First-principles data

When In5P2Sb3 in Imm2 is calculated with PBEsol+D3(BJ) (remark: doubtful: it includes the strain energy of another functional's geometry), the heat of formation is -0.01 eV atom⁻¹.

We ran DFT-PBEsol on Li2AgPO4 in I-42m and found that its modulus of rigidity (Hill average) is 32.24 GPa, its modulus of elasticity (Hill average) is 84.95 GPa, its single-crystal elastic constant C11 is 138.0 GPa, its single-crystal elastic constant C12 is 77.37 GPa and its single-crystal elastic constant C13 is 63.49 GPa.

When RuGe in Pm3̄m is calculated with DFT (LDA), the density of states within about 0.4 eV of the Fermi energy is 0.236 states/eV per atom.

We ran DFT (LDA) on CoPdNi₂In in P3m1 and found that its net spin moment is 0.53 μB per atom.

We ran DFT-PBEsol on Y2Si3 in Fdd2 and found that its θD from the mean sound velocity is 414.1 K.

When TiTa₂Mo₆ in P3̄1m is calculated with DFT-r2SCAN, the resistivity ρ at 300 K is 7.9 μΩ-cm.

When Li2SiSeS2 in Cc is calculated with DFT-HSE06, the heat of formation is -1.12 eV atom⁻¹.

We ran WC on KBaAs in F4̄3m and found that its heat of formation is -0.76 eV atom⁻¹.